First-principles data

| Formula | Space group | Functional | Result |
|---|---|---|---|
| Co1 Mg1 O3 | P-1 | r²SCAN+U | elastic stiffness C45 0.5 GPa; elastic stiffness C46 -1.8 GPa; elastic stiffness C56 4.7 GPa |
| Ga1 Te4 Y5 | I4/m | r²SCAN+rVV10 | elastic stiffness C11 134 GPa; elastic stiffness C12 34.0 GPa; elastic stiffness C13 17.8 GPa; elastic stiffness C33 169 GPa; elastic stiffness C44 25.2 GPa; elastic stiffness C66 36.8 GPa |
| Sr2ZnIn3 | Cm | DFT (r2SCAN) | elastic stiffness C46 7.3 GPa |
| ZnCr2O(PO4)2 | Pnma | r²SCAN+U | elastic stiffness C44 30.7 GPa; elastic stiffness C55 49.9 GPa; elastic stiffness C66 52.1 GPa |
| La2 Ru1 Sr1 | P-3m1 | DFT (r2SCAN) | elastic stiffness C11 53.0 GPa; elastic stiffness C12 20.0 GPa; elastic stiffness C13 13.6 GPa; elastic stiffness C33 24.9 GPa; elastic stiffness C44 8.3 GPa; elastic stiffness C14 -6.0 GPa |
| BaY2NiO5 | Immm | r²SCAN+U | elastic stiffness C44 60.5 GPa; elastic stiffness C55 103 GPa; elastic stiffness C66 46.2 GPa |
| Ga1 Si1 Sr2 | P2_1/m | DFT (r2SCAN) | elastic stiffness C11 68.2 GPa; elastic stiffness C12 18.5 GPa; elastic stiffness C13 22.6 GPa; elastic stiffness C22 94.4 GPa; elastic stiffness C23 18.7 GPa; elastic stiffness C33 76.4 GPa |
| Ca8 Ir2 Sr1 | C2/m | DFT (r2SCAN) | elastic stiffness C11 27.9 GPa; elastic stiffness C12 18.0 GPa; elastic stiffness C13 12.5 GPa; elastic stiffness C22 46.9 GPa; elastic stiffness C23 21.1 GPa; elastic stiffness C33 25.2 GPa |
| Cs1 Cu1 Pu1 S3 | Cmcm | r²SCAN+rVV10 | elastic stiffness C44 16.4 GPa; elastic stiffness C55 22.8 GPa; elastic stiffness C66 18.0 GPa |
| LaAg3(CN)6·3H2O | P6_3/mcm | r²SCAN+rVV10 | elastic stiffness C11 34.0 GPa; elastic stiffness C12 18.6 GPa; elastic stiffness C13 46.1 GPa; elastic stiffness C33 184 GPa; elastic stiffness C44 17.6 GPa |
| Al5 Co6 Sc1 | Cmmm | DFT (r2SCAN) | elastic stiffness C44 130 GPa; elastic stiffness C55 132 GPa; elastic stiffness C66 95.2 GPa |
| C30H24Cl6N4O8Zn2 | P-1 | r²SCAN+rVV10 | elastic stiffness C11 30.3 GPa; elastic stiffness C12 12.6 GPa; elastic stiffness C13 8.6 GPa; elastic stiffness C22 24.2 GPa; elastic stiffness C23 8.7 GPa; elastic stiffness C33 19.5 GPa |
| B6 In1 La4 Ni2 | R-3m | DFT (r2SCAN) | elastic stiffness C11 232 GPa; elastic stiffness C12 31.0 GPa; elastic stiffness C13 35.1 GPa; elastic stiffness C33 143 GPa; elastic stiffness C44 52.2 GPa; elastic stiffness C14 -2.1 GPa |
| KLiPO3F·H2O | P21/c | DFT (r2SCAN) | elastic stiffness C11 55.4 GPa; elastic stiffness C12 21.3 GPa; elastic stiffness C13 19.2 GPa; elastic stiffness C22 52.1 GPa; elastic stiffness C23 25.5 GPa; elastic stiffness C33 67.9 GPa |
| Fe1 Ge1 Si30 | P1 | DFT (r2SCAN) | elastic stiffness C24 -3.2 GPa; elastic stiffness C25 5.1 GPa; elastic stiffness C26 6.5 GPa; elastic stiffness C34 8.1 GPa; elastic stiffness C35 3.0 GPa; elastic stiffness C36 3.9 GPa |
| barium orthosilicate (Ba2SiO4) | P2_1/m | DFT (r2SCAN) | elastic stiffness C44 20.0 GPa; elastic stiffness C55 23.2 GPa; elastic stiffness C66 23.0 GPa; elastic stiffness C15 -23.7 GPa; elastic stiffness C25 -5.6 GPa; elastic stiffness C35 -25.4 GPa |
| Mo1 O4 Sc1 | Pbcn | r²SCAN+U | elastic stiffness C11 242 GPa; elastic stiffness C12 151 GPa; elastic stiffness C13 144 GPa; elastic stiffness C22 255 GPa; elastic stiffness C23 126 GPa; elastic stiffness C33 328 GPa |
| Hf1 Se4 Ta1 | C2/m | r²SCAN+rVV10 | elastic stiffness C11 47.6 GPa; elastic stiffness C12 10.0 GPa; elastic stiffness C13 29.1 GPa; elastic stiffness C22 141 GPa; elastic stiffness C23 27.4 GPa; elastic stiffness C33 96.7 GPa |
| Ag1 Au1 F5 | P-1 | DFT (r2SCAN) | elastic stiffness C11 163 GPa; elastic stiffness C12 9.3 GPa; elastic stiffness C13 16.6 GPa; elastic stiffness C22 28.3 GPa; elastic stiffness C23 26.7 GPa; elastic stiffness C33 66.3 GPa |
| Zr5Nb | Cmmm | DFT (r2SCAN) | elastic stiffness C44 31.3 GPa; elastic stiffness C55 33.4 GPa; elastic stiffness C66 14.7 GPa |
| Cr6 Ge6 Tb1 | Amm2 | DFT (r2SCAN) | elastic stiffness C11 262 GPa; elastic stiffness C12 47.1 GPa; elastic stiffness C13 52.9 GPa; elastic stiffness C22 150 GPa; elastic stiffness C23 12.0 GPa; elastic stiffness C33 153 GPa |
| La1 N3 Ni1 | C2/m | DFT (r2SCAN) | elastic stiffness C44 13.9 GPa; elastic stiffness C55 15.6 GPa; elastic stiffness C66 13.5 GPa; elastic stiffness C15 -4.1 GPa; elastic stiffness C25 -4.2 GPa; elastic stiffness C35 -12.4 GPa |
| C12H17NO4 | C2/c | r²SCAN+rVV10 | elastic stiffness C46 -1.2 GPa |
| SrMg4In15 | P4/mmm | DFT (r2SCAN) | elastic stiffness C11 60.4 GPa; elastic stiffness C12 34.1 GPa; elastic stiffness C13 35.4 GPa; elastic stiffness C33 63.0 GPa; elastic stiffness C44 10.6 GPa; elastic stiffness C66 14.1 GPa |